Simulation summary

We ran HSE06 on Pb substituting for Ga in Na5GaGe2 (space group P21/m) (1 in 4) and found that its substitution energy E_sub is 1.07 eV.
We ran HSE06 on magnesium-site copper (Cu_Mg) in double perovskite MgLa2PtO6 (1 of 4 replaced) and found that its substitution energy E_sub is 4.81 eV.
When nickel-site manganese (Mn_Ni) in MgNi2 (space group Fd-3m) (1 of 16 replaced) is calculated with TM (remark: doubtful: it includes the strain energy of another functional's geometry), the substitution energy E_sub is 0.31 eV.
We ran PBEsol on magnesium-site iron (Fe_Mg) in MgC2 (space group P42/mnm) (1 of 16 replaced) and found that its substitution energy E_sub is 2.38 eV.
When I substituting for Te (site 2 of 2) in W2S2SeTe (space group P3m1) (1 in 6) is calculated with PET-OMat-S (machine-learned potential) (remark: doubtful: it includes the strain energy of another functional's geometry), the substitution energy E_sub is 0.88 eV.
We ran LAK on germanium-site lithium (Li_Ge) (site 2 of 2) in ScGe2BiSe5 (space group P3m1) (1 of 8 replaced) (remark: doubtful: it includes the strain energy of another functional's geometry) and found that its substitution energy E_sub is -1.95 eV.
We ran r2SCAN on zirconium-site titanium (Ti_Zr) in ZrNi3Ge2 (space group P63/mmc) (1 of 6 replaced) and found that its substitution energy E_sub is 0.98 eV.
We ran r2SCAN+SOC on germanium-site arsenic (As_Ge) (next to 4 Si) in ordered Ge0.25Si0.75 (space group Pm) (1 of 8 replaced) and found that its substitution energy E_sub is 0.38 eV.
When potassium-site lithium (Li_K) in RbKHgTe (space group F-43m) (1 of 8 replaced) is calculated with PBEsol, the substitution energy E_sub is 0.46 eV.
When Cr substituting for Sn (site 1 of 2) in SnS2 (space group R-3m) (1 in 12) is calculated with r2SCAN (remark: doubtful: it includes the strain energy of another functional's geometry), the substitution energy E_sub is -0.08 eV.
We ran PBEsol on sulfur-site arsenic (As_S) in LaAuSTe (space group Pbcm) (1 of 8 replaced) and found that its substitution energy E_sub is 2.02 eV.
When chlorine-site iodine (I_Cl) (next to 1 Mn) in Rb2MnCl4 (space group I4/mmm) (1 of 16 replaced) is calculated with r2SCAN, the substitution energy E_sub is 0.98 eV.